Computed values

| crystal | space group | theory | CIELAB lightness L* | a* coordinate in CIELAB color space | CIELAB yellow-blue coordinate b* | chroma in the CIE L*a*b* colour space |
|---|---|---|---|---|---|---|
| Hf3Ni2CuZn3 | P-62m | DFT-r2SCAN | 80 | -1 | 0.00 | 1 |